Computed values

Formula & System & Method & Remark & Energy relative to 0.75 perovskite SrTiO3 + 0.25 rutile TiO2 [meV per formula unit] \\
\hline
SrTiO$_{3}$ perovskite containing 1 strontium vacancy and 1 oxygen vacancy per 4 formula units & lowest arrangement found, stress-free & DFT (LDA) & not checked against measurements & 535.0 \\